Within r2SCAN+rVV10, Cl8Hg2PdTl2 in C2/m is found to have a mean on site force constant (Tl) of 23 N/m, a mean on site force constant (Hg) of 133 N/m, a mean on site force constant (Pd) of 231 N/m and a mean on site force constant (Cl) of 77 N/m.

NbO4Rh in I4_1md was studied in r2SCAN, where its mean on site force constant (Rh) equals 476 N/m, its mean on site force constant (Nb) equals 381 N/m and its mean on site force constant (O) equals 241 N/m.